Computed values

crystal  case  theory  remark  (+2/+1) charge transition level above the VBM of ZnO [eV]  (+1/0) charge transition level above the VBM of ZnO [eV]
single O vacancy near where noncrystalline Al2O3 meets the (11-20) face of ZnO  5.6 Å inside the ZnO layer from interface no. 2, 4-fold Zn coordination  TASK  one site in one model; a metastable level in HSE06; the same calculation in HSE06 missed its lab check  0.95  0.18